First-principles data

With LDA, we obtain for orthorhombic PtIr3Ge2Si2 (Amm2) an electronic DOS in a window of about ±0.2 eV centered on the Fermi energy of 0.514 states/eV per atom.
With LDA, we obtain for tetragonal ordered YSc0.5In0.5N2 (P4/mmm) a K0 of 192 GPa.
With r²SCAN, we obtain for rhombohedral YLiSTe (R-3m) (remark: without LO-TO splitting) a top zone-centre optical mode of 320 1/cm.
With GGA-PBEsol, we obtain for orthorhombic K5H4Cl (Immm) a static relative permittivity of 9.1.
With HSE, we obtain for CaAlInO4 (P21/m) a S-wave velocity of the polycrystalline material of 3.170 km/s and a Debye temperature from elastic constants of 460.5 K.
Calculations on tetragonal BaPt2As (I-42d) (-1% uniaxial strain along [110]) with LDA yield a volume of 26.3 Å³ per atom.
With PET-MAD-S 1.6 (machine-learned potential), we obtain for cubic TiOs2Sn (Fm-3m) a polycrystalline longitudinal sound velocity of 5.363 km/s, a S-wave velocity of the polycrystalline material of 3.145 km/s and a Debye temperature from elastic constants of 415.9 K.
With PET-MAD-S 1.6 (machine-learned potential), we obtain for orthorhombic Rb2AgF3 (Immm) a lowest ω_opt(Γ) (< 0 if imaginary) of -57.43 1/cm.
Calculations on orthorhombic Ti3C (Immm) with HISS yield an electronic DOS in a window of about ±0.2 eV centered on the Fermi energy of 0.581 states/eV per atom and an average band velocity magnitude at EF of 3.737 10⁵ m/s.
With HSE, we obtain for monoclinic Zr2V2CN (P2/m) a calculated bandgap of 0.00 eV.
Calculations on tetragonal ordered Zr0.5Hf1.5Ta (P4/mmm) with HSE03 yield a volume of 21.1 Å³ per atom.
Calculations on monoclinic Te2AsPCl2 (Pm) with PBEsol+D3 yield a volume of 25.0 Å³ per atom.
With HSE, we obtain for rhombohedral ordered Zn0.5Mg0.5Se0.25Te0.75 (R3m) (-2% uniaxial strain along [11-20]) a volume of 29.3 Å³ per atom.
Calculations on rhombohedral Ga3BP4 (R3m) with r2SCAN+D4 yield a hole eff. mass (directional harmonic avg.) of 0.240 m_0.
With PET-OMat-S (machine-learned potential), we obtain for tetragonal CdIrZn2 (I-4m2) a lowest ω_opt(Γ) (< 0 if imaginary) of 68.92 1/cm.
With GGA-PBEsol, we obtain for tetragonal LiIn3P2Se2 (P-4m2) a me* of 0.09 m_0.